First-principles data

Crystal, Case, Functional, Remark, "Electron-impact ionization rate coefficient (Maxwellian electrons, kT = 2 eV) [m³/s]", "Electron-impact ionization rate coefficient (Maxwellian electrons, kT = 3 eV) [m³/s]", "Electron-impact ionization rate coefficient (Maxwellian electrons, kT = 5 eV) [m³/s]", "Electron-impact ionization rate coefficient (Maxwellian electrons, kT = 10 eV) [m³/s]"
gaseous C2Cl4, name: tetrachloroethylene, binary-encounter-Bethe (BEB) theory on Hartree-Fock orbitals with an ωB97M-V threshold, not checked against measurements, 2.9e-16, 2.5e-15, 1.8e-14, 9.8e-14
gaseous CrO2, name: chromium dioxide, binary-encounter-Bethe (BEB) theory on Hartree-Fock orbitals with an ωB97M-V threshold, not checked against measurements; its ionization threshold is unsure; Hartree-Fock's electronic state may differ from DFT's, 5e-17, 5.3e-16, 4.4e-15, 2.8e-14
gaseous Ni(CO)(PH3), name: carbonyl(phosphine)nickel, binary-encounter-Bethe (BEB) theory on Hartree-Fock orbitals with an ωB97M-V threshold, not checked against measurements; its ionization threshold is unsure; Hartree-Fock's electronic state may differ from DFT's, 4.9e-16, 2.8e-15, 1.5e-14, 7.1e-14
gaseous Ge(OH)2, name: dihydroxogermanium, binary-encounter-Bethe (BEB) theory on Hartree-Fock orbitals with an ωB97M-V threshold, not checked against measurements, 1.3e-16, 1.1e-15, 7.6e-15, 4.2e-14
gaseous SiMe3, name: trimethylsilyl radical, binary-encounter-Bethe (BEB) theory on Hartree-Fock orbitals with an ωB97M-V threshold, not checked against measurements, 7e-16, 3.8e-15, 2e-14, 9.3e-14
gaseous CF3I, name: trifluoroiodomethane, binary-encounter-Bethe (BEB) theory on Hartree-Fock orbitals with an ωB97M-V threshold, not checked against measurements, 2.5e-16, 2e-15, 1.2e-14, 5.8e-14
gaseous InCpCl2, name: dichloro(cyclopentadienyl)indium, binary-encounter-Bethe (BEB) theory on Hartree-Fock orbitals with an ωB97M-V threshold, not checked against measurements, 5.6e-16, 4.3e-15, 2.7e-14, 1.4e-13
gaseous TaS, name: tantalum monosulfide, binary-encounter-Bethe (BEB) theory on Hartree-Fock orbitals with an ωB97M-V threshold, not checked against measurements; Hartree-Fock's electronic state may differ from DFT's; a ground state's spin is unsure, 8.9e-16, 5.2e-15, 2.5e-14, 9.5e-14
gaseous Sn(OH)(dmap), name: (1-dimethylamino-2-propoxo)(hydroxo)tin, binary-encounter-Bethe (BEB) theory on Hartree-Fock orbitals with an ωB97M-V threshold, not checked against measurements, 6.2e-16, 4.4e-15, 2.7e-14, 1.4e-13
gaseous Rh(CO)(PH3), name: carbonyl(phosphine)rhodium, binary-encounter-Bethe (BEB) theory on Hartree-Fock orbitals with an ωB97M-V threshold, not checked against measurements; Hartree-Fock's electronic state may differ from DFT's, 6.9e-16, 4.1e-15, 2.2e-14, 9.8e-14
gaseous ZnEt(NEtMe), name: ethyl(ethylmethylamido)zinc, binary-encounter-Bethe (BEB) theory on Hartree-Fock orbitals with an ωB97M-V threshold, not checked against measurements, 7.7e-16, 4.7e-15, 2.6e-14, 1.3e-13
gaseous Ru(acac)2, name: bis(acetylacetonato)ruthenium, binary-encounter-Bethe (BEB) theory on Hartree-Fock orbitals with an ωB97M-V threshold, not checked against measurements; Hartree-Fock's electronic state may differ from DFT's, 1e-15, 6.6e-15, 4e-14, 2.1e-13
gaseous GaF2Cl, name: chlorodifluorogallium, binary-encounter-Bethe (BEB) theory on Hartree-Fock orbitals with an ωB97M-V threshold, not checked against measurements, 3.9e-17, 5.2e-16, 5e-15, 3.5e-14
gaseous RhMe(CO), name: carbonyl(methyl)rhodium, binary-encounter-Bethe (BEB) theory on Hartree-Fock orbitals with an ωB97M-V threshold, not checked against measurements; Hartree-Fock's electronic state may differ from DFT's, 5.4e-16, 3.4e-15, 1.8e-14, 8.6e-14
gaseous IrHCl2, name: dichlorohydridoiridium, binary-encounter-Bethe (BEB) theory on Hartree-Fock orbitals with an ωB97M-V threshold, not checked against measurements; Hartree-Fock's electronic state may differ from DFT's, 1.8e-16, 1.8e-15, 1.3e-14, 7.5e-14
gaseous Ga(tBu), name: (tert-butyl)gallium, binary-encounter-Bethe (BEB) theory on Hartree-Fock orbitals with an ωB97M-V threshold, not checked against measurements, 1e-15, 5.2e-15, 2.5e-14, 1.1e-13
gaseous Ni(dmamp)2, name: bis(1-dimethylamino-2-methyl-2-propoxo)nickel, binary-encounter-Bethe (BEB) theory on Hartree-Fock orbitals with an ωB97M-V threshold, not checked against measurements; Hartree-Fock's electronic state may differ from DFT's, 1e-15, 6.8e-15, 4.3e-14, 2.4e-13
gaseous Si(SiH3)F3, name: trifluoro(silyl)silane, binary-encounter-Bethe (BEB) theory on Hartree-Fock orbitals with an ωB97M-V threshold, not checked against measurements, 6.7e-17, 7.8e-16, 6.9e-15, 4.6e-14
gaseous Ga(tBu)3, name: tris(tert-butyl)gallium, binary-encounter-Bethe (BEB) theory on Hartree-Fock orbitals with an ωB97M-V threshold, not checked against measurements, 1e-15, 7.2e-15, 4.5e-14, 2.4e-13
gaseous XeF4, name: xenon tetrafluoride, binary-encounter-Bethe (BEB) theory on Hartree-Fock orbitals with an ωB97M-V threshold, not checked against measurements, 1.6e-17, 2.6e-16, 3.1e-15, 2.7e-14
gaseous TiF(NH3), name: amminefluorotitanium, binary-encounter-Bethe (BEB) theory on Hartree-Fock orbitals with an ωB97M-V threshold, not checked against measurements; Hartree-Fock's electronic state may differ from DFT's; a ground state's spin is unsure, 1.8e-15, 6.7e-15, 2.3e-14, 7.4e-14
gaseous GaHI2, name: hydridodiiodogallium, binary-encounter-Bethe (BEB) theory on Hartree-Fock orbitals with an ωB97M-V threshold, not checked against measurements, 6.5e-16, 4.8e-15, 2.7e-14, 1.2e-13
gaseous MoCl3(NEtMe), name: trichloro(ethylmethylamido)molybdenum, binary-encounter-Bethe (BEB) theory on Hartree-Fock orbitals with an ωB97M-V threshold, not checked against measurements; Hartree-Fock's electronic state may differ from DFT's, 4.5e-16, 3.8e-15, 2.7e-14, 1.5e-13
gaseous Ge(OH)3, name: trihydroxogermanium, binary-encounter-Bethe (BEB) theory on Hartree-Fock orbitals with an ωB97M-V threshold, not checked against measurements, 1.4e-16, 1.1e-15, 7.7e-15, 4.5e-14